Calculations on SnPt3S8 [C2/m] with r²SCAN+rVV10 yield a calculated bandgap of 0.9 eV. With optB88-vdW, we obtain for Ca$_{3}$FeNb$_{2}$O$_{9}$ [#164] (external pressure of 12 GPa) a calculated bandgap of 0.8 eV. With PBEsol, we obtain for Sn$_{2}$Si$_{4}$C$_{3}$Ge$_{3}$ [#25] (biaxial ε$_{∥}$ = +2%, (010) plane) a calculated bandgap of 0.0 eV. Calculations on Cd$_{6}$Si$_{2}$NF [#225] (at the lattice parameters of Ca$_{6}$Si$_{2}$NF) with HSE06 yield a calculated bandgap of 0.0 eV. With r²SCAN, we obtain for Sn$_{5}$S$_{2}$SeTe$_{2}$ [#12] a calculated bandgap of 0.0 eV. Calculations on Hf$_{7}$W$_{6}$O$_{30}$ [#143] with HSE06 yield a calculated bandgap of 0.0 eV. With HSE06, we obtain for CsNa$_{2}$Bi [#59] (at the lattice parameters of RbNa$_{2}$Bi) a calculated bandgap of 0.6 eV. Calculations on PbGe$_{2}$Te$_{3}$ [#11] with PBEsol yield a calculated bandgap of 0.0 eV. With HSE06, we obtain for Mn$_{6}$GaGe [#123] (biaxial ε$_{∥}$ = +2%, (100) plane) a calculated bandgap of 0.0 eV. Experiment gives unstrained YSi2 (phase not stated) a band gap of 0 eV (metallic, no gap). Calculations on ThSi2-type yttrium disilicide [#141] (under biaxial strain of +3.6% in the (001) plane, other dimensions fixed) with HSE06 yield a calculated bandgap of 0.0 eV. With mBEEF, we obtain for ZrTiSe4 [P2/m] (-2% biaxial strain in the (001) plane) a calculated bandgap of 0.0 eV. With GW (G0W0@r²SCAN), we obtain for C$_{4}$H$_{12}$I$_{4}$N$_{2}$ [#2] (external pressure of 3 GPa) a calculated bandgap of 3.5 eV. Calculations on Sr$_{2}$AlNbO$_{6}$ (strontium aluminum niobate) [#123] (-2% [001] uniaxial strain) with HSE06 yield a calculated bandgap of 1.8 eV. Calculations on ZrNbSi2 [P-6m2] (at 5 GPa) with HSE12 yield a calculated bandgap of 0.0 eV. Calculations on In$_{3}$Ga$_{2}$As$_{3}$Sb$_{2}$ [#44] ([010] axis strained by +3%, remaining dimensions unchanged) with HSE06 yield a calculated bandgap of 0.0 eV. As measured, WSi2 (hexagonal, P6222) has a band gap of 0.4 eV (film, resistivity vs temperature). Calculations on hexagonal tungsten silicide (-0.8% [1$\bar{1}$00] uniaxial strain) with HSE06 yield a calculated bandgap of 0.4 eV. With HSE06+D3(BJ), we obtain for ZnS2C2Se6F6 [R-3] (at 4 GPa) (remark: doubtful) a calculated bandgap of 0.3 eV. Calculations on SrZnIn$_{3}$ [#107] with HSE06 yield a calculated bandgap of 0.0 eV. When SiO2 (phase not stated) is measured, the band gap is 9.0 eV (300 K). Calculations on SiO2 [Fd-3m] with TASK yield a calculated bandgap of 8.4 eV. Calculations on Sr$_{3}$ZrTi$_{2}$O$_{9}$ [#164] (at the lattice parameters of Ba$_{3}$ZrTi$_{2}$O$_{9}$) with GW (G0W0@HSE06) yield a calculated bandgap of 4.1 eV. With DD-r²SCANH, we obtain for KAsH$_{4}$ [#5] a calculated bandgap of 3.8 eV. In experiments on unstrained Cu2ZnSnSe4 (I-4), the band gap is 1.0 eV (direct). Calculations on kesterite-type copper zinc tin selenide ([100] axis strained by -3%, remaining dimensions unchanged) with r²SCAN (remark: doubtful: the gap is so narrow that the bands may be crossed or inverted) yield a calculated bandgap of 0.1 eV. With HSE06, we obtain for ZnSbAs [#156] (biaxial ε$_{∥}$ = -3%, (0001) plane) a calculated bandgap of 0.0 eV. Calculations on YPt$_{7}$ [#225] (at the lattice parameters of ScPt$_{7}$) with HSE06 yield a calculated bandgap of 0.0 eV.